Computed values

- Mn6RhRu (P4/mmm, tetragonal), j: 0.67, double counting: fixed, bands: r2scan, kelvin: 600: r²SCAN+DMFT at 600 K with J = 0.67 eV and a fixed double counting, paramagnetic, with an assumed rate for phonons paramagnet's resistivity at 600 K by DMFT 81 μΩ cm, paramagnet's Seebeck coefficient at 600 K by DMFT 0.0 μV/K
- BCo6Si2 (P-62m, hexagonal), j: 1.3, double counting: fixed, bands: r2scan, kelvin: 600: r²SCAN+DMFT at 600 K with J = 1.3 eV and a fixed double counting, paramagnetic, with an assumed rate for phonons paramagnet's resistivity at 600 K by DMFT 81 μΩ cm
- Fe2Si (P-3m1, trigonal), j: 1.3, double counting: fixed, bands: r2scan, kelvin: 600: r²SCAN+DMFT at 600 K with J = 1.3 eV and a fixed double counting, paramagnetic, with an assumed rate for phonons paramagnet's resistivity at 600 K by DMFT 254 μΩ cm, paramagnet's Seebeck coefficient at 600 K by DMFT 10.4 μV/K
- HfMn2Ga5 (I4/mmm): r²SCAN+DMFT at 600 K with a fixed double counting, paramagnetic, with an assumed rate for phonons paramagnet's resistivity at 600 K by DMFT 158 μΩ cm, paramagnet's Seebeck coefficient at 600 K by DMFT -1 μV/K